Simulation summary

MoPd5 in P-62m, (10-10) surface plane, 16.5 Å film
functional: EAM (force field)
surface energy σ: 1.61 J m-2